compound	theory	remark	reaction threshold energy from thermochemistry at 0 K [eV]
gas-phase dissociative electron attachment e⁻ + PEt2 → PEt + C2H5⁻	CCSD(T)//ωB97X-D3(BJ)	not checked against measurements	2.99
the gas-phase dissociative electron attachment e⁻ + [MgBr2]2 → MgBr2⁻ + MgBr2	PBE0-D3(BJ)//ωB97X-D3(BJ)	not checked against measurements	0.41